Simulation summary

Na₃GaF₆ (sodium hexafluorogallate) [No. 148], neutral Na vacancy (site 1 of 2), 30-atom cell / r²SCAN+rVV10 / cell spin magnetic moment 1 Bohr magnetons / largest atomic spin magnetic moment 0.112 Bohr magnetons
titanite-type CaGe₂O₅ [No. 15], Cr at the Ge position (6-fold site), 1 in 8 / DFT-PBEsol / cell spin magnetic moment 2 Bohr magnetons / largest atomic spin magnetic moment 1.689 Bohr magnetons
FeMn₃Y₂Si₄ [No. 115], Co at the Fe position, 1 in 4 / DFT-PBEsol (remark: doubtful) / cell spin magnetic moment 24.11 Bohr magnetons
AgMgCsSe₂ [No. 12], neutral Ag vacancy, 30-atom cell / BLYP / cell spin magnetic moment 1 Bohr magnetons / largest atomic spin magnetic moment 0.427 Bohr magnetons
bridgmanite (magnesium metasilicate) [No. 62], Fe at the Mg position, 1 in 8 / DFT-PBEsol / cell spin magnetic moment 4 Bohr magnetons / largest atomic spin magnetic moment 3.406 Bohr magnetons
SnMg₂SiN₄ [No. 17], neutral N vacancy (next to 1 Si), 32-atom cell / DFT-r2SCAN / cell spin magnetic moment 1 Bohr magnetons / largest atomic spin magnetic moment 0.102 Bohr magnetons
MgTe (magnesium telluride) [No. 166], Bi at the Te position, 1 in 14 / r²SCAN+D3(BJ) / cell spin magnetic moment 1 Bohr magnetons / largest atomic spin magnetic moment 0.304 Bohr magnetons
OsBaF₆ [No. 166], Y at the Ba position, 1 in 4 / DFT-PBEsol / cell spin magnetic moment 7 Bohr magnetons / largest atomic spin magnetic moment 1.073 Bohr magnetons
Ag2SiSe3 [P21/c], Sb substituting for Se (4-fold site), 1 in 12 / DFT (LDA) / cell spin magnetic moment 0.918 Bohr magnetons / largest atomic spin magnetic moment 0.200 Bohr magnetons
CoFe [P-6m2], Al substituting for Fe, 1 in 18 / r²SCAN+rVV10 (remark: doubtful) / cell spin magnetic moment 77.94 Bohr magnetons
CsKAgSb [Ama2], neutral K vacancy, 32-atom cell / DFT-r2SCAN (remark: doubtful) / cell spin magnetic moment 1 Bohr magnetons
HPN₂ [No. 19], neutral N vacancy (2-fold site), 32-atom cell / DFT-r2SCAN / cell spin magnetic moment 1 Bohr magnetons / largest atomic spin magnetic moment 0.130 Bohr magnetons
monoclinic aluminum niobate [No. 12], Zr at the Al position, 1 in 6 / Hartree-Fock / cell spin magnetic moment 1 Bohr magnetons / largest atomic spin magnetic moment 0.506 Bohr magnetons
MgCdIn4O8 [R3m], neutral In vacancy (4-fold site), 28-atom cell / DFT-PBEsol / cell spin magnetic moment 3 Bohr magnetons / largest atomic spin magnetic moment 0.517 Bohr magnetons
OsLi₄H₆ [No. 167], Rh at the Os position, 1 in 4 / r²SCAN+rVV10 (remark: doubtful) / cell spin magnetic moment 0.407 Bohr magnetons / largest atomic spin magnetic moment 0.123 Bohr magnetons
reidite (ZrSiO4) [I41/a], Sb substituting for Zr, 1 in 4 / DFT-PBEsol (remark: doubtful) / cell spin magnetic moment 0.136 Bohr magnetons / largest atomic spin magnetic moment 0.032 Bohr magnetons